tetragonal TiNb2Ru6Al3 [I4/mmm, #139], neutral ruthenium vacancy (next to 4 Al, 2 Nb and 2 Ti), vs. pure elements, 24 atoms/cell | SevenNet-0 (machine-learned potential) | defect formation energy 1.68 eV